At the r2SCAN+rVV10 level, a gain peak (mostly the antisymmetric deformation of CH3 bonded to C; the higher in wavenumber of 2 such) in the infrared difference spectrum (after less before, reacting groups only, field normal to the surface, 20 cm-1 line width) of the step O-H* + Hf(MeCp)2Me(OMe) → O-Hf(MeCp)2Me* + MeOH on hydroxylated α-cristobalite SiO₂(101) (single silanols, 4.9 OH/nm²) (1.6 nm² surface cell) (remark: such values missed their lab check in r2SCAN+rVV10; the product may have lower forms) shows a harmonic normal-mode frequency of 1493 cm⁻¹.